OH- and NH-terminated β-Si$_{3}$N$_{4}$(0001) (6.0 OH/nm², 6.0 NH/nm²), reaction Ru(PhEt)(Et-chd) → RuC8H12(H)* + C8H10* (addition of the surface's N-H to its Et-chd ligand and its Ru, with what it took from the surface in brackets, in which further bonds part too; Ru(PhEt)(Et-chd) = (1-ethyl-1,4-cyclohexadiene)(ethylbenzene)ruthenium), 1.50 nm² supercell, gas pressure 10 Pa; transition-state theory on ωB97M-V//r²SCAN+rVV10 (remark: r2SCAN+rVV10 missed its lab check on sticking probabilities; a by-product's leaving isn't counted; a higher saddle may lie on the way; a lower path may exist; a spin crossing wasn't calculated; other bonds change too; the path runs on past a lower product; the product can fall back, so it assumes a further step that takes 1 s; the slab has a lower form; with estimated vibrations); log10 of the net turnover frequency in s⁻¹ at 150 °C, neglecting competing reactions -26.7; log10 of the net turnover frequency in s⁻¹ at 250 °C, neglecting competing reactions -24.6; log10 of the net turnover frequency in s⁻¹ at 350 °C, neglecting competing reactions -23.2; log10 of the net turnover frequency in s⁻¹ at 450 °C, neglecting competing reactions -22.1
hydroxylated m-ZrO$_{2}$($\bar{1}$11) slab carrying 4.5 bridging OH per nm², reaction OH* + aniline → NHPh* + H2O, 1.33 nm² supercell, gas pressure 10 Pa; transition-state theory on rev-vdW-DF2//r²SCAN+rVV10 (remark: this method missed its lab check on sticking probabilities; includes a rearrangement of the surface); log10 of the net turnover frequency in s⁻¹ at 150 °C, neglecting competing reactions -0.9; log10 of the net turnover frequency in s⁻¹ at 250 °C, neglecting competing reactions 1.9; log10 of the net turnover frequency in s⁻¹ at 350 °C, neglecting competing reactions 2.2; log10 of the net turnover frequency in s⁻¹ at 450 °C, neglecting competing reactions 2.3
clean ruthenium (0001) surface, reaction [C6H17N2Si]* + HfI4 → I* + [C6H17N2Si]HfI3* at a full inhibitor layer of bis(dimethylamino)dimethylsilane (bound by SiMe2(NMe2)2 → SiC6H17N2* + ½ H2; 1.9 per nm²), 1.57 nm² supercell, gas pressure 10 Pa; transition-state theory on r²SCAN+rVV10 (remark: not checked against measurements; a higher saddle may lie on the way; an unconfirmed saddle; the product can fall back, so it assumes a further step that takes 1 s; with estimated vibrations); log10 of the net turnover frequency in s⁻¹ at 150 °C, neglecting competing reactions -2.8; log10 of the net turnover frequency in s⁻¹ at 250 °C, neglecting competing reactions -2.8; log10 of the net turnover frequency in s⁻¹ at 350 °C, neglecting competing reactions -4.4
methylated amorphous SiO$_{2}$ with 2.8 Si-CH$_{3}$/nm² and 1.4 OH/nm² (model of SiOCH), reaction O-H* + Ru(C6H6)(chd) → O-Ru(C6H6)(chd·H)* (Ru(C6H6)(chd) = (benzene)(1,3-cyclohexadiene)ruthenium) at a full inhibitor layer of (dimethylamino)trimethylsilane (bound by SiMe3(NMe2) + H* → SiC3H9* + C2H7N; 0.7 per nm²), 1.45 nm² supercell, gas pressure 10 Pa; transition-state theory on r²SCAN+rVV10 (remark: not checked against measurements; one patch of a glass that a learned potential made; the product can fall back, so it assumes a further step that takes 1 s; the slab may have a lower form; with estimated vibrations); log10 of the net turnover frequency in s⁻¹ at 150 °C, neglecting competing reactions -15.9; log10 of the net turnover frequency in s⁻¹ at 250 °C, neglecting competing reactions -15.7; log10 of the net turnover frequency in s⁻¹ at 350 °C, neglecting competing reactions -15.7